{"formula": "Cu2Ge", "sg": "Pnma", "xc": "DFT (r2SCAN)", "phonon-limited resistivity at 300 K [μΩ cm]": 15.0}
{"formula": "orthorhombic perovskite KNbO3", "xc": "DFT (r2SCAN)", "density [g/cm³]": 4.59, "energy above competing phases [meV/atom]": -65, "cohesive energy [eV/atom]": 5.94, "expt.": "density 4.59 g/cm³ (298 K)"}
{"formula": "rock-salt BaO", "sg": "Fm-3m", "xc": "hybrid DFT (HSE06)", "calculated least direct gap [eV]": 3.32, "calculated band gap with spin-orbit coupling [eV]": 3.28, "expt.": "smallest direct gap 3.98 eV (NaCl type, single crystal, 2 K, direct gap at X point), band gap 4.0 eV (rocksalt)"}
{"formula": "orthorhombic Ag3Ba4Mn2O4S4", "sg": "Ibam, #72", "xc": "PBEsol+DMFT at 600 K, paramagnetic, with an assumed rate for phonons", "resistivity at 600 K by DMFT [μΩ cm]": 2205, "Seebeck coefficient at 600 K by DMFT [μV/K]": 5.5}
{"formula": "Tb2Ni2In", "sg": "Cmmm", "xc": "isotropic Eliashberg theory in r2SCAN", "superconducting temperature by isotropic Eliashberg theory in r2SCAN, with any correction for spin-orbit coupling [K]": 0.0}
{"formula": "tetragonal FFeO", "sg": "P4_2/m, #84", "xc": "r2SCAN+U", "share of the positive part of the expansion at 300 K that modes with a negative Grüneisen parameter cancel, by r2SCAN+U [%]": 3, "mean linear thermal expansion at 300 K in the full quasi-harmonic approximation by r2SCAN+U [10⁻⁶/K]": 8.3, "highest thermal expansion in any direction at 300 K by r2SCAN+U [10⁻⁶/K]": 8.8, "lowest thermal expansion in any direction at 300 K by r2SCAN+U [10⁻⁶/K]": 7.6, "thermal expansion along the least expanding axis at 300 K by r2SCAN+U [10⁻⁶/K]": 7.6}
{"formula": "orthorhombic AgCdInSe3", "sg": "C222_1, #20", "xc": "DFT (r2SCAN)", "magnetic moment [μB per atom]": 0.00}
{"formula": "tetragonal Cd4MgS5", "sg": "I-4, #82", "xc": "DFT (r2SCAN)", "lattice thermal conductivity in its best direction at 300 K by the Boltzmann equation in r2SCAN [W/(m K)]": 8.31}